DFT results

## pristine W(110), reaction [C4H10N]* + HfCp(NMe2)3 → NMe2* + [C4H10N]Hf(C5H5)(NMe2)2 (HfCp(NMe2)3 = (cyclopentadienyl)tris(dimethylamido)hafnium) at a full inhibitor layer of butylamine (bound by BuNH2 → C4H10N* + ½ H2; 6.1 per nm²), less one molecule per cell,, 1.48 nm² periodic slab, gas held at 10 Pa
transition-state theory on optB88-vdW//r2SCAN+rVV10 results
remark: not checked against measurements; from a constrained structure, not a true saddle; the final products' energy is unknown; with estimated vibrations
log10 of the net rate per site in s⁻¹, ignoring competing reactions (150 °C): -94.6
log10 of the net rate per site in s⁻¹, ignoring competing reactions (250 °C): -77.9
log10 of the net rate per site in s⁻¹, ignoring competing reactions (350 °C): -66.5

## Ru(0001) bearing 6.0 terrace Cl per nm², etch step *RuCl2 + *Cl → RuCl3(g) (the Ru is an adatom, and takes Cl from the terrace), surface unit cell of 1.01 nm²
r2SCAN+rVV10 results
remark: not checked against measurements; the product is barely a minimum
reaction energy (to the adsorbed products, before desorption): 0.09 eV

## a-In-Ga-O (cation ratio In:Ga = 2:1), Ga atom (bonded to 4 O; 3.62 Å from the defect) at an O vacancy (charge 0; the missing O was bonded to 1 In and 2 Ga; nearest metals In at 1.7 Å, Ga at 1.8 Å, Ga at 2.5 Å, Ga at 3.3 Å and In at 3.4 Å)
HSE06 on r2SCAN geometries results
remark: such values missed their lab check; a learned potential made the glass; includes a lasting rearrangement of the glass
quadrupole coupling C_Q of ⁷¹Ga: 18.8 MHz

## gaseous NC4H8, name: the neutral radical of the pyrrolidino ligand
ωB97X-D3(BJ) results
least positive Hirshfeld charge on one CH2 group: 0.01 e
most positive Hirshfeld charge on one CH2 group: 0.07 e
Hirshfeld charge on the N atom: -0.17 e
lowest Hirshfeld spin population on one CH2 group: 0.01
highest Hirshfeld spin population on one CH2 group: 0.12
Hirshfeld spin population on the N atom: 0.75

## MoOCl(a) → MoO(a) + Cl(a) on the Mo(321) facet
r2SCAN+rVV10//rev-vdW-DF2 results
remark: this method puts whole depositions too far uphill
reaction energy (each species adsorbed separately): -0.52 eV

## Si-N bond-breaking reaction in wet etching of silicon nitride (modeled as a SiF3-N(SiH3)2 cluster) by aqueous OH⁻ with N(CH3)4⁺, associative route in 1 M pre-associated etchant with 3 extra explicit solvent waters
PBE0-D3(BJ)/SMD//B3LYP-D4 results
remark: this method missed its lab check; no saddle was found, so a constrained structure stands in for it
Gibbs energy of the first transition state relative to the separated reactants (Si-O forms and H transfer, 25 °C): 30.9 kJ/mol

## cubic nickel monoaluminide (NiAl) (Pm-3m), bound P–vacancy pair, with the vacancy on the Al site,, P adjacent to 8 Ni and 6 Al, including the cost of creating the vacancy, PH3 as P source with H2 as by-product, elemental reservoir for the removed Al
PBEsol on rescaled r2SCAN geometries results
remark: not checked against measurements
solution energy (without zero-point energy): 0.73 eV
solution energy (with zero-point energy from r2SCAN): 0.54 eV

## low-density non-crystalline InGaZnO4 (mass density 5.24 g/cm³), In atom (bonded to 5 O; 2.78 Å from the defect) at interstitial H (charge +1; as a hydroxyl; nearest metals Zn at 2.6 Å, Zn at 2.6 Å, In at 2.8 Å, In at 2.9 Å and Ga at 3.2 Å)
r2SCAN results
remark: such values missed their lab check, which had only other elements; a learned potential made the glass
quadrupole coupling C_Q of ¹¹⁵In: -232 MHz
field-gradient asymmetry η: 0.19

## NiCl2(OH2)(g) dissociating to NiCl2(g) and H2O(g)
ωB97M-V//ωB97X-D3(BJ) results
remark: not checked against measurements
bond dissociation energy at 0 K: 0.76 eV

## β-ZrF4(100) with one ZrF4 adunit, reaction Zr* + F* + SiCl4(g) → ZrCl* + SiFCl3(g) at the added Zr atom (originally bonded to 6 F), surface unit cell of 1.54 nm²
RPBE//r2SCAN+rVV10 results
remark: not checked against measurements
reaction energy of the ligand's uptake: -0.10 eV

## tetragonal LaCoSi3 (I4mm), after r2SCAN structural relaxation
HSE06 + Boltzmann transport with a constant mean free path results
remark: not checked against measurements
transverse orbital magnetoresistance Δρ/ρ (averaged over three axes, with field times mean free path at 100 T nm): 0.71 %
transverse orbital magnetoresistance Δρ/ρ (averaged over three axes, with field times mean free path at 1000 T nm): 31 %
longitudinal orbital magnetoresistance Δρ/ρ (averaged over three axes, with field times mean free path at 100 T nm): 0.30 %
longitudinal orbital magnetoresistance Δρ/ρ (averaged over three axes, with field times mean free path at 1000 T nm): 10 %

## Al(N(CH3)2)2Cl adsorbed on Al-terminated θ-CuAl2(001)
detailed balance with unit sticking on rev-vdW-DF2 results
remark: this method missed its lab check on binding energies
log10 of the desorption rate constant in s⁻¹ (200 °C): -8.9
log10 of the desorption rate constant in s⁻¹ (300 °C): -3.9
log10 of the desorption rate constant in s⁻¹ (400 °C): -0.4